DFT results

HSE06 gives Si_i near the SiO2/Si3N4 interface (a-Si3N4, 2.3 Å from interface 1, bonding 2 N (charge +2) / 1 N + 3 Si (charge -2)) (remark: one site in one model; the glass itself may hold the carrier; its rebonding leaves an atom further out short of a bond; not converged with the cell's size; this method missed its lab check) a +2/+1 CTL referenced to the VBM of amorphous Si3N4 of 0.85 eV, a (+2/+1) charge transition level below the CBM of amorphous Si3N4 of 3.59 eV, a +2/+1 CTL referenced to the VBM of amorphous SiO2 of 3.27 eV and a (+2/+1) charge transition level below the CBM of amorphous SiO2 of 4.20 eV. HSE06 predicts that Si3N4/GaN(1-100) interface with a nearby nitrogen vacancy (3.4-Å depth into GaN relative to interface 2, bonded to 4 Ga atoms) (remark: one site in one model; this method missed its lab check) has a 0/-1 CTL referenced to the VBM of amorphous Si3N4 of 1.98 eV and a (0/-1) charge transition level below the CBM of amorphous Si3N4 of 2.47 eV.